Calculated properties

- Pb3ZrTiRuO9 [Amm2], -1.2% biaxial strain in the (100) plane: r²SCAN+rVV10 average volume per atom 12.8 A^3/atom